First-principles data

We ran r2SCAN+rVV10 on r2SCAN geometries on one impact of a neutral 50 eV Ar atom on uncovered Cu(111) substrate (normal incidence, impact line 0.71 Å from one top Cu atom and 1.90 Å from another top Cu atom, slab at 0 K) (remark: not checked against measurements; one trajectory, not a mean) and found that its permanent energy change of the relaxed substrate and any sputtered or scattered species at rest, referenced to the unbombarded substrate and free projectile is 1.89 eV.
When Hf on Bi's site in rhombohedral Bi2Te3 (space group R-3m) is calculated with HSE, the closest hafnium–tellurium distance, charge state +1 is 2.90 Å and the off-centre displacement of the Hf atom at charge +1 is 0.24 Å.
We ran r2SCAN+rVV10 on magnesium- and titanium-codoped wurtzite AlN, with 16.7% and 16.7% of cation sites occupied, respectively ((0001)-oriented film at +3% biaxial strain, single Al₃₂Mg₈Ti₈N₄₈ special quasirandom structure, lowest unconstrained polarization-switching path found for 48 formula units) (remark: not checked against measurements) and found that its energy barrier for polarization reversal is 55.0 meV per formula unit.
When the aqueous cleavage of the Ge-Ge bond of Ge(OGeH3)2(GeH3)-GeH3 (a cluster model of germanium under its native oxide) by water (3 additional explicit water molecules, pure water, associative mechanism) is calculated with LC-ωPBE-D3(BJ)/SMD//B3LYP-D4 (remark: this method missed its lab check; in ωB97M-V/SMD it lies below a neighboring minimum, so is no barrier from that side), the Gibbs activation energy ΔG‡ of TS1 measured from the separate reactants (2 H transfers with formation of the Ge-O bond, 25 °C) is 99.8 kJ mol⁻¹ and the Gibbs free energy of TS3 (H transfer) relative to the separated reactants at 25 °C is 122.8 kJ mol⁻¹.
When an O atom (bonded to 3 In; 2.85 Å from the defect) at an O vacancy holding one H (charge +1; as H on metal; the missing O was bonded to 2 In and 2 Zn; nearest metals Zn at 1.7 Å, In at 2.0 Å, In at 2.6 Å, Zn at 2.8 Å and Zn at 3.0 Å) in a-In–Ga–Zn–O with cation ratio In:Ga:Zn = 5:1:6 is calculated with r²SCAN (remark: such values missed their lab check; a learned potential made the glass), the ¹⁷O quadrupole coupling constant (C_Q) is 4.63 MHz and the electric field gradient asymmetry parameter is 0.20.
When the reaction MoH2Cp2* → MoHCp2* + H* on Mo(110) is calculated with rev-vdW-DF2 (remark: this method missed its lab check; it probably has a faster way to split), the apparent activation energy relative to the gas-phase reactant is -4.50 eV.
We ran HSE on a Ge-site vacancy close to the SiO₂/Si₀.₂₅Ge₀.₇₅(001) interface with relaxed Si₀.₂₅Ge₀.₇₅ (distance into Si₀.₂₅Ge₀.₇₅ from interface 2: 2.1 Å, first coordination shell of 2 Ge and 2 Si) (remark: one site in one model; one charge is only metastable; not converged with the cell's size; this method missed its lab check) and found that its Franck–Condon (vertical) charge transition level, +1 → 0, above the Si₀.₂₅Ge₀.₇₅ valence band edge is 0.08 eV, its lattice relaxation energy following the vertical +1 → 0 transition is 0.35 eV, its Franck–Condon (vertical) charge transition level, 0 → +1, above the Si₀.₂₅Ge₀.₇₅ valence band edge is -0.46 eV, its lattice relaxation energy following the vertical 0 → +1 transition is 0.19 eV and its ΔQ (+1/0) is 3.8 amu^½ Å.
We ran r²SCAN on an O atom (bonded to 1 In and 2 Ga; 2.70 Å from the defect) at an O vacancy holding one H (charge +1; as H on metal; the missing O was bonded to 3 In; nearest metals In at 1.9 Å, In at 2.1 Å, In at 2.3 Å, In at 3.1 Å and Ga at 3.3 Å) in a-In–Ga–Zn–O with cation ratio In:Ga:Zn = 2:1:1 (remark: such values missed their lab check; a learned potential made the glass) and found that its ¹⁷O quadrupole coupling constant (C_Q) is 3.22 MHz and its electric field gradient asymmetry parameter is 0.45.
We ran LC-ωPBE-D3(BJ)/SMD//B3LYP-D4 on the aqueous cleavage of the Ge-Ge bond of GeH(OH)2-GeH3 (a cluster model of germanium) by water (helped by H3PO4) (3 further explicit waters, etchant at 1 mol/L, direct path with no adduct) (remark: this method missed its lab check) and found that its complexation free energy at 25 °C (reactant complex minus separated reactants) is 11.2 kJ mol⁻¹, its G_rel of TS1 (Ge-O formation, Ge-Ge scission, H transfer, T = 25 °C, isolated reactants as zero) is 164.4 kJ mol⁻¹, its free energy at 25 °C of the bond-cleaved intermediate with a new group on the centre, relative to the isolated reactants is 157.4 kJ mol⁻¹, its Gibbs free energy change from the isolated reactants to the second transition state (involving 2 H transfers) at 25 °C is 154.0 kJ mol⁻¹ and its ΔG of the product complex vs. separated reactants (25 °C) is 11.9 kJ mol⁻¹.
When a defect pair of zirconium at the hafnium position and carbon at the oxygen position in monoclinic hafnium dioxide (space group P2₁/c) (charge +1, spin 1/2, on the O site with 3 Hf at a mean 2.08 Å, about C1 symmetry, nucleus: Hf with 6 O at 2.07 to 2.25 Å and 1 C at 2.21 Å, 2.21 Å from the atom with the most spin) is calculated with PBEsol on HSE06 geometries, the Voronoi atomic spin population ρ is 0.022 electrons.
When a defect pair of carbon at the oxygen position and carbon at the oxygen position in hafnium zirconate (HfZrO₄) (space group Pc) (polar orthorhombic phase with Hf and Zr ordered in alternate (001) planes, defect charge +1, S = 1/2, on the O site having 2 Hf + 2 Zr neighbours at a mean 2.19 Å and the O site having 2 Hf + 2 Zr neighbours at a mean 2.19 Å, roughly C1 symmetry) is calculated with HSE (remark: this charge is never the stable one), the spin population summed over all C atoms is 0.52 electrons, the spin population summed over all Hf atoms is 0.03 electrons, the spin population summed over all O atoms is 0.18 electrons and the spin population summed over all Zr atoms is 0.27 electrons.
When gaseous TiCl2Br2 (name: dibromodichlorotitanium) is calculated with binary-encounter-Bethe (BEB) theory on G0W0 levels//ωB97X-D3(BJ) (remark: not checked against measurements), the total ionization cross section at an incident electron energy of 12 eV is 0.309 Å², the total ionization cross section at an incident electron energy of 15 eV is 3.03 Å², the total ionization cross section at an incident electron energy of 20 eV is 7.75 Å², the total ionization cross section at an incident electron energy of 30 eV is 13.5 Å², the total ionization cross section at an incident electron energy of 50 eV is 17.6 Å² and the total ionization cross section at an incident electron energy of 70 eV is 18.2 Å².
When Ti(0001)-supported Fe4 cluster (without surface reaction) is calculated with GGA-PBEsol (remark: the same calculation in r2SCAN+rVV10 missed its lab check; includes a change of the slab's own moment; the program warned about an electronic state; the slab's magnetism may be an artefact; its magnetic state differs between methods), the energy of the non-flat (heaped or upright) geometry referenced to the flat-lying geometry is 1.94 eV.
We ran r²SCAN on yttrium at the indium position in cubic Al₃InAs₄ (space group P4̄3m) (alloy with ordered site occupancies) and found that its yttrium Bader net charge at a total defect charge of 0 is 1.82 e.
When diamond (Fd-3m) with 3.12% of the C atoms replaced by Te (5.5×10²¹ cm⁻³) (periodic impurity array (q = 0), undoped r2SCAN latt. params., site sym. 3m, w/o SOC) is calculated with HSE06 on r2SCAN geometries (remark: not checked against measurements; another form is close in energy, and other methods may prefer it; one dopant per cell can't show mixed charge states), the number of mobile carriers per dopant in the bands of the host is 0.00.
We ran HSE on rhodium at the gallium position in hexagonal gallium mononitride (charge -1, spin 3/2, about C3v symmetry, nucleus: Ga with 4 N at 1.95 Å, 5.19 Å from the atom with the most spin) (remark: the isotropic part lacks core polarization) and found that its gallium-69 hyperfine parameter along the principal axis of weakest coupling is 4.65 MHz, its intermediate-magnitude principal value of the ⁶⁹Ga hyperfine tensor is 4.65 MHz and its principal value of A(⁶⁹Ga) with the greatest magnitude is 5.99 MHz.